First-principles data

formula & space group & case & functional & remark & density of states N(E) averaged over approximately E$_F$ ± 0.2 eV [states/eV per atom] \\
\hline
Sc5Ru4In & P4/mmm & (110) surface, 4.5 Å film & r2SCAN+D3(BJ)-ATM & doubtful & 0.727 \\